PBEsol predicts that a (110)-oriented surface of cubic KNaSe (potassium sodium selenide) [F-43m] (t_film = 5.2 Å) has a calculated minimum direct band gap of 2.063 eV.